low-cristobalite SiO₂ (101) facet terminated by single silanols at 4.9/nm², surface O atom (bonded to Si, and to Hf of the adsorbate; 0.2 Å above the adsorbate-free surface's top heavy atom) beside the adsorbed product of the step O-Hf(MeCp)2(OMe)* + H2S → O-Hf(MeCp)2(SH)* + MeOH (earlier: Hf(MeCp)2Me(OMe) binds at O-H and loses Me as CH4), coverage = 0.61/nm2
functional: HSE06 ΔSCF on r²SCAN+rVV10 geometries
remark: its lab check passed, but had no case like this; the product may have lower forms
O 1s XPS peak position on a binding-energy scale zeroed at the adsorbate-free surface's vacuum level and calibrated with one measured line: 536.35 eV
O 1s CLS relative to the substrate component: -1.60 eV

amorphous InGaZnO4 with 6.9 OH per nm², surface O atom (bonded to H and Ga, and to In of the adsorbate; 0.4 Å below the adsorbate-free surface's top heavy atom) beside intact adsorbed InCp, coverage 0.86 per nm²
functional: PBEsol ΔSCF on r²SCAN+rVV10 geometries
remark: its lab check passed, but had no case like this; one small patch, and a learned potential made the glass; the surface is metastable, as it has a lower form; partly dissociated, with a bond stretched by over 18%
O 1s XPS peak position on a binding-energy scale zeroed at the adsorbate-free surface's vacuum level and calibrated with one measured line: 536.81 eV
O 1s CLS relative to the substrate component: 2.17 eV

clean (0001) face of Al₂O₃ in the alpha phase, surface O atom (bonded to 5 Al; 2.2 Å below the adsorbate-free surface's top heavy atom; one of 2 alike) beside reacted GaMe3 (split into CH3Ga (on O) and 2 × CH3 (on Al)), coverage = 0.73/nm2
functional: HSE06 ΔSCF on r²SCAN+rVV10 geometries
remark: its lab check passed, but had no case like this; other products may be lower
O 1s XPS peak position on a binding-energy scale zeroed at the adsorbate-free surface's vacuum level and calibrated with one measured line: 535.64 eV
O 1s CLS relative to the substrate component: 0.40 eV

clean (111) surface of copper, O atom (bonded to O, and to 2 Cu of the surface; one of 2 alike) of intact adsorbed O3, coverage = 1.14/nm2
functional: PBEsol ΔSCF on r²SCAN+rVV10 geometries
remark: at best metastable, as a reacted form is lower
O 1s core-level binding energy relative to EF (calibrated against one experimental peak): 530.96 eV

bare Mo(110), O atom (bonded to C, and to 2 Mo of the surface) of intact adsorbed butanal, coverage 0.89 per nm²
functional: r²SCAN ΔSCF on r²SCAN+rVV10 geometries
remark: its lab check passed, but had no case like this
O 1s core-level binding energy relative to EF (calibrated against one experimental peak): 531.20 eV

pristine (001) facet of C54-type TiSi₂, O atom (in OH; bonded to H, and to Si and Ti of the surface; donating an H bond to O) of reacted H2O2 (split into OH (on Ti) and OH (on Si and Ti)), coverage = 0.64/nm2
functional: RPBE ΔSCF on r²SCAN+rVV10 geometries
remark: its lab check passed, but had no case like this; the thin slab distorts; the surface is metastable, as it has a lower form; other products may be lower
O 1s core-level binding energy relative to EF (calibrated against one experimental peak): 532.20 eV

hydroxylated monoclinic HfO2(-111), with 2.3 terminal OH and 2.3 bridging OH per nm², surface O atom (bonded to 2 Hf, and to Hf of the adsorbate; 0.7 Å below the adsorbate-free surface's top heavy atom) beside the adsorbed product of the step O-H* + O-Hf(NMe2)3* → (O)2Hf(NMe2)2* + HNMe2 (earlier: Hf(NMe2)4 binds at O-H and loses NMe2 as HNMe2), coverage 0.76 per nm²
functional: PBEsol ΔSCF on r²SCAN+rVV10 geometries
remark: its lab check passed, but had no case like this; the product may have lower forms
O 1s XPS peak position on a binding-energy scale zeroed at the adsorbate-free surface's vacuum level and calibrated with one measured line: 534.95 eV
O 1s CLS relative to the substrate component: -0.40 eV

Si(100)-(2×1), with one OH and one H on each dimer, and every OH on the same side of the row, surface O atom (bonded to Si; accepting an H bond from N, accepting an H bond from O; level with the adsorbate-free surface's top heavy atom) beside reacted Sn(NMe2)4 (split into C6H19N3Sn (with H from the slab, on Si) and C2H6N (on Si)), coverage 0.85 per nm²
functional: PBEsol ΔSCF on r²SCAN+rVV10 geometries
remark: its lab check passed, but had no case like this; other products may be lower
O 1s XPS peak position on a binding-energy scale zeroed at the adsorbate-free surface's vacuum level and calibrated with one measured line: 533.73 eV

clean (111) surface of iridium, O atom (bonded to H and C, and to Ir of the surface) of intact adsorbed EtOH, coverage = 0.98/nm2
functional: RPBE ΔSCF on r²SCAN+rVV10 geometries
O 1s core-level binding energy relative to EF (calibrated against one experimental peak): 532.66 eV

amorphous HfO₂ film with TiN(001) top and bottom electrodes and 5.2 × 10¹⁴ cm⁻² of extra oxygen, O atom (bonded to 1 Ti at 1.83 Å and 2 Hf at 2.07 to 2.10 Å; 2.8 Å from the defect's centre; 1.8 Å into the amorphous HfO2 from the electrode's outer plane) at interstitial O (1.8 Å into the amorphous HfO2 from the electrode's outer plane) in a stack
functional: PBEsol ΔSCF on r²SCAN geometries
remark: atoms' shifts narrowly missed their lab check; one small model of the interface; the stack has a lower, rebuilt form; includes a wider rearrangement of the stack; atoms move off their sites; the oxide's binding energies are probably too high
O 1s core-level binding energy referenced to EF and calibrated against one experimental peak: 529.79 eV

(2×2)-O/Ru(0001) (0.25 ML, hcp hollow), O atom (bonded to Ru, and to 2 Ru of the surface) of intact adsorbed RuO4, coverage = 0.99/nm2
functional: PBEsol ΔSCF on r²SCAN+rVV10 geometries
remark: its lab check passed, but had no case like this; partly dissociated, with a bond stretched by over 18%; at best metastable, as a reacted form is lower
O 1s core-level binding energy relative to EF (calibrated against one experimental peak): 530.27 eV